First-principles data

When Mg7CaO2F12 (Pm, #6) is calculated with SevenNet-0 (machine-learned potential), the shear sound speed (polycrystalline) is 3.685 km/s and the Debye temperature derived from elastic moduli is 542.8 K. When Y2TaNbO8 (P1) is calculated with MACE-MPA-0 (machine-learned potential), the shear sound speed (polycrystalline) is 3.309 km/s and the Debye temperature derived from elastic moduli is 474.8 K.